1. cobalt uranium selenide CoUSe3 [Pnma, No. 62]: r²SCAN mean Bader atomic volume of cobalt 11.6 Å^3, mean Bader atomic volume of uranium 19.5 Å^3, mean Bader atomic volume of selenium 24.5 Å^3
2. La6TeSe3S2 [C2/m]: HSE calculated E_g 0.00 eV
3. YInO3 [R-3c]: r²SCAN valence-band hole effective mass within the ab plane 1.7 m₀, effective hole mass along the crystallographic c axis 1.6 m₀
4. intermetallic Ca6MgZn [I4/mmm, No. 139]: r²SCAN nearest-neighbour Ca–Mg distance 3.31 Å, nearest-neighbour Ca–Zn distance 3.31 Å, nearest-neighbour spacing d(Ca–Ca) 3.73 Å
5. AgCu2PSe4 [I-42m, No. 121]: r²SCAN V_zz at the P nucleus 0.29 ×10²¹ V/m², asymmetry parameter η of the P EFG tensor 0.00, V_zz at the Se nucleus 42.8 ×10²¹ V/m², asymmetry parameter η of the Se EFG tensor 0.10
6. intermetallic LaCu2In5 [Immm, No. 71]: r²SCAN In 5s electron count per atom (filled states) 1.1, mean energy of the filled indium 5s states measured from the Fermi level -5.92 eV, In 5p electron count per atom (filled states) 2.2, mean energy of the filled indium 5p states measured from the Fermi level -3.57 eV
7. BaCdBe2Cl8 [R-3]: r²SCAN formation energy -1.89 eV per atom
8. Ba6OSe3S2 [C2/m]: r2SCAN+rVV10 shifted to the HSE06 gap n_∞ 2.15, clamped-ion dielectric permittivity ε(∞) 4.63, real part of the complex refractive index at 589 nm 2.27, birefringence Δn at long wavelengths 0.013, refractive-index anisotropy at 589 nm 0.013, Abbe number V_d 12